1. CaLaW4Si4C2 [Cmmm], no spin: r2SCAN formation energy -0.34 eV per atom
2. MgAuIn [P-62m]: PBE volume 20.9 Å³ per atom
3. barium thorium oxide Ba2ThO4 [Pbam, #55]: r2SCAN volume 19.3 Å³ per atom
4. Ni2PdSe3 [P63/mcm]: r2SCAN net magnetic moment 0.00 μB per atom